DFT results

r2SCAN+rVV10 predicts that an antiparallel bilayer of PtSe2 with its upper layer shifted 1/6 of the cell's long diagonal from AbC CbA stacking (at -4% biaxial strain, sites lettered from the bottom, anions in capitals, AbC AcB is at 1/3) (remark: not checked against measurements) has an energy referenced to the AbC AcB stacking order of 51.97 meV per unit cell, an interlayer gap Δz between the interfacial atomic planes of 3.577 angstrom and a ΔV (top vacuum − bottom vacuum) of 9.2 mV.

HSE06-D3(BJ) on r2SCAN+rVV10 geometries gives an antiparallel bilayer of SnS2 in AbC CbA stacking (at +4% biaxial strain, sites lettered from the bottom, anions in capitals) (remark: not checked against measurements; sensitive to the layer spacing, which this method didn't relax) an energy referenced to the AbC AcB stacking order of 131.53 meV per unit cell.